Calculated properties

At the r2SCAN+rVV10 level, the band of the umbrella of CH3 bonded to Al (one mode per cell) at the reacting site before the step O-AlMe(OiPr)* + H2O → O-Al(OH)(OiPr)* + CH4 (earlier: AlMe2(OiPr) monomer binds at O-H and loses Me as CH4) on amorphous InGaZnO4 with 6.9 OH per nm² (1.2 nm² cell) (remark: such values missed their lab check in r2SCAN+rVV10; one small patch, and a learned potential made the glass) shows a harmonic frequency ω of 1213 cm-1 and a harmonic frequency with H replaced by D of 959 cm-1.
According to r2SCAN, S_{i} migration in Ta2N (P-31m, #162) (in its stable configuration S displaces N and occupies its site, at the highest-energy transition state for 3D diffusion, S coordinated by 6 Ta and 1 N, host N off its regular sites) has a smallest ħω of the three localized S modes in a rigid host lattice of 46 meV, an energy quantum of the second-highest of the three localised sulfur vibrations with the host held fixed of 54 meV and a highest of the three localised-mode energies of sulfur (frozen host) of 57 meV.
At the RPBE-D3//r2SCAN+rVV10 level, EtSH adsorbed on α-cristobalite SiO2(101) with 4.9 OCH3 per nm² (coverage 0.61 per nm², reacted: split into C3H8S (with CH3 from the surface, unbound) and H (on O), 1 S-H bond opened) (remark: not checked against measurements; other products may be lower) shows an E_ads for reactive adsorption from the gas phase (negative if exothermic) of -1.08 eV.
According to r2SCAN+rVV10, a surface S atom (bonded to H and Zn; accepting an H bond from N, donating an H bond to S; level with the adsorbate-free surface's top heavy atom) beside reacted SiMe3(NMe2) (turned into C5H16NSi (with H from the slab, with no bond to the surface)) on cubic (zinc-blende) ZnS(110) with a 1:1 H2S:top-layer Zn ratio, one third of the H2S split to SH + H (adsorption density 0.82 nm⁻²) (remark: the surface is metastable, as it has a lower form; other products may be lower) has an interatomic distance between bonded S and H atoms of 1.35 angstrom, an interatomic distance between bonded S and Zn atoms of 2.29 angstrom, a H···S distance as donor D in D–H···S of 2.49 angstrom and a H-to-acceptor distance in the hydrogen bond received from nitrogen of 2.01 angstrom.
According to HSE06 on r2SCAN+rVV10 geometries, yttrium-doped Hf0.25Zr0.75O2 in the polar Pca2_1 phase, Y on 12.5% of cation sites with compensating V_O on 3.12% of O sites (0 GPa, one Zr21Hf7Y4O62 quasirandom supercell, spatially uniform +P to −P switching, tetragonal pathway) (remark: not checked against measurements; a more distorted form of the stress-free polar phase is lower) has a switching barrier E_b of 21.9 meV per formula unit.
At the HISS level, a Sn–vacancy defect pair (Sn_{C}–Vac_{C}) in cubic diamond (C) (net spin moment: 1 μB for charge -1, 0 μB for charge -2) (remark: such values missed their lab check) shows a lattice relaxation energy in charge state -1, starting from the relaxed structure of charge state -2 of 0.04 eV, a mean number of phonons emitted (Huang–Rhys factor) on relaxing in charge state -1 from the charge -2 geometry of 0.41, a ħω_eff, charge state q = -1, along the -1/-2 configuration coordinate of 101 meV, a lattice relaxation energy in charge state -2, starting from the relaxed structure of charge state -1 of 0.04 eV, a mean number of phonons emitted (Huang–Rhys factor) on relaxing in charge state -2 from the charge -1 geometry of 0.42 and a ħω_eff, charge state q = -2, along the -1/-2 configuration coordinate of 103 meV.
According to rev-vdW-DF2, the reaction SiH2* → SiH* + H* on Co/Si-terminated CoSi2(110) (remark: the saddle has no imaginary mode on a rigid slab) has a breaking Si-H bond distance at the TS of 2.02 angstrom, a q_ads(TS), net Bader charge of 0.00 e and a zero-point vibrational energy correction to the forward reaction barrier of -0.03 eV.
At the PBEsol ΔSCF on r2SCAN+rVV10 geometries level, an O atom (in CO; bonded to C) of the adsorbed product of the step CCTBA → CO* + C11H10Co2O5* (CCTBA dissociates at its Co-C bond) on bare TiN (100) substrate (adsorption density 0.86 nm⁻²) (remark: not checked against measurements; the product may have lower forms) shows a ΔE_B(O 1s) + Φ(adsorbate-free surface), relative to gaseous Co2(CO)6(HC≡CtBu), O bonded to C of -3.43 eV.
According to rev-vdW-DF2, H2O adsorbed on the silicon-terminated (112) face of tetragonal WSi2 already covered with 14.5 oxygen atoms per square nanometer (1.24 nm² surface supercell) (remark: this method missed its lab check on clean surfaces; the surface itself rearranges; the layer rearranges into a higher form than its reference, and a lower one may exist; the layer has a lower arrangement that the search missed; may include a further rebuilding of the surface) has an adsorbate binding energy (negative = attractive) of -1.30 eV and an adsorption energy relative to that on the clean surface (positive = destabilized) of -0.85 eV.
According to r2SCAN, an O atom (bonded to 1 In, 1 Ga and 2 Zn; 3.30 Å from the defect) at interstitial H (charge +1; as a hydroxyl; nearest metals Ga at 2.3 Å, In at 2.6 Å, In at 2.8 Å, Ga at 3.1 Å and In at 3.2 Å) in amorphous In-Ga-Zn-O (In:Ga:Zn = 2:1:1) (remark: not checked against measurements; a learned potential made the glass; includes a lasting rearrangement of the glass; without the cell's charged background, about 0.2 eV higher per unit of positive charge; with the core hole its sign may differ) has an initial-state O 1s core-level shift (CLS) from the mean O binding energy in the defect-free film of 0.12 eV and an initial-state chemical shift of the O 1s XPS binding energy from the same atom's defect-free value of -0.04 eV.
At the PBEsol on HSE06 geometries level, a Mg–W defect pair (Mg_{Hf}–W_{Hf}) in ordered Hf0.5Zr0.5O2 (Pc, #7) (polar orthorhombic phase, Hf and Zr in alternate (001) planes, charge +1, spin 1/2, about C1 symmetry, nucleus: Zr with 7 O at 2.02 to 2.28 Å, 2.28 Å from the atom with the most spin) (remark: the isotropic part lacks core polarization) shows an anisotropic component (A∥ − A_iso)/2 of the ⁹¹Zr hyperfine tensor of -0.06 MHz.
According to r2SCAN, anatase TiO2 (I41/amd) with F on 1.56% of the O sites (9.1×10²⁰ cm⁻³) (periodic array of neutral dopants, at the undoped r2SCAN lattice, no spin-orbit coupling) (remark: not checked against measurements) has a scattering potential of the dopant for conduction electrons (product of cell volume and r.m.s. matrix element, wave vector change 0.66 Å⁻¹, 0.12 eV from the band edge) of 6 eV Å³.
According to r2SCAN+rVV10, silver (111) surface, bare before adsorption, with 10.4 × 10¹⁴ S atoms/cm² adsorbed (surface unit cell of 0.86 nm²) (remark: a rebuilt layer, which a real surface needn't reach) has a mean QTAIM (Bader) atomic charge in the starting surface, surface Ag subsequently bonded to 1 added S of 0.02 e, an avg. Bader partial charge, surface Ag carrying 1 added S, after modification of 0.11 e, a mean Ag–Ag back-bond length before modification, for back bonds that stay intact, surface Ag bonded to 1 of the added S of 2.880 angstrom and a post-modification average Ag–Ag back-bond distance (unbroken bonds) at surface Ag sites with 1 added S of 2.895 angstrom.
At the harmonic transition-state theory on rev-vdW-DF2 level, the reaction Ni(tmeda)Cl2* → Ni(tmeda)Cl* + Cl* on Al/Ni-terminated NiAl(110) precovered with 5.5 C2H5 per nm² (1.64 nm² cell, tmeda: tetramethylethylenediamine) (remark: this method missed its lab check on clean surfaces' barriers; the layer has a lower arrangement that the search missed; the saddle has no imaginary mode on a rigid slab; the layer rearranges into a higher form than its reference, and a lower one may exist; the search may have missed a lower arrangement of the layer; may be too fast, as any rise to the separated fragments isn't counted) shows a log10(k_1/s⁻¹), forward step, T = 200 °C of 8.1, a log10(k_1/s⁻¹), forward step, T = 300 °C of 9.0 and a log10(k_1/s⁻¹), forward step, T = 400 °C of 9.6.
According to r2SCAN, a Si dangling bond (backed by two N and one O) with added S near the interface of SiO2 on Si3N4 (d_int = 0.7 Å (in a-Si3N4, from interface #2)) (remark: one site in one model; its depth differs with its charge; the site was built around H, so may be tight; a lower structure may be missing; the passivant also bonds to other atoms; a nearby site is lower; a lower state of another sort isn't counted; not checked against measurements) has a S binding energy at fixed charge state q = +1 (free-atom reference, positive = bound) of 1.37 eV.
According to r2SCAN+rVV10, a single Cl atom adsorbed on bare Si(100) in the p(2×2) asymmetric-dimer reconstruction has a d_min(adatom–Si) at the saddle point of the lowest-energy hopping path of 2.46 angstrom, a height above the topmost atom of the clean surface at the saddle point of the lowest-barrier hop of 1.28 angstrom and an abs(μ_spin) on the adatom (Hirshfeld, easiest-hop saddle) of 0.01 Bohr magnetons.